Simulation summary

Fe2WO6 (Pbcn) by r²SCAN+U → single-crystal elastic constant C11 289 GPa, single-crystal elastic constant C12 157 GPa, single-crystal elastic constant C13 155 GPa, single-crystal elastic constant C22 315 GPa, single-crystal elastic constant C23 142 GPa, single-crystal elastic constant C33 348 GPa